Computed values

Compound; System; Theory; Remark; Result
decomposition of adsorbed Ru(acac)(CO) to adsorbed Ru(CO) and adsorbed acetylacetonate on the (101̄5) surface of ruthenium; acac: acetylacetonate; harmonic transition-state theory on r2SCAN+rVV10//rev-vdW-DF2; "the same calculation in rev-vdW-DF2 missed its lab check on barriers; the barrier may be too low, as DFT didn't follow the whole path"; "log₁₀ of the forward rate constant kf (s⁻¹) at 200 °C 6.6; log₁₀ of the forward rate constant kf (s⁻¹) at 300 °C 7.6; log₁₀ of the forward rate constant kf (s⁻¹) at 400 °C 8.3; log10 of the reverse rate constant in s⁻¹ at 300 °C, per site at unit coverages 6.4"
reaction Mo(PhEt)2* + O* → Mo(cyclo[C(CHCH3)CHCHCHCHCH])(PhEt)* + OH* on Mo(111); PhEt: ethylbenzene; harmonic transition-state theory on optB88-vdW//rev-vdW-DF2; "the same calculation in rev-vdW-DF2 missed its lab check on barriers; a lower minimum lies just before the saddle"; "log10 of the site-normalized forward rate constant in s⁻¹ at unit coverages, 200 °C 9.9; log10 of the site-normalized forward rate constant in s⁻¹ at unit coverages, 300 °C 10.3; log10 of the site-normalized forward rate constant in s⁻¹ at unit coverages, 400 °C 10.5"